Q: What does PBEsol give for B interstitial at the 60° 1/2⟨110⟩ dislocation in cubic Ir in Fm-3m, no. 225 (b = 1/2⟨110⟩, line direction ⟨110⟩, slip plane (111), defect spacing of 8.1 Å along the line)?
A: The nearest-neighbor distance of B at the dislocation core is 2.06 Å, the Löwdin atomic charge of B at the dislocation core is -0.84 e, the distance r from the core center, most stable site is 3.3 Å and the excess Voronoi volume of the lowest-energy site, evaluated in the undecorated dislocation core is 5.5 %.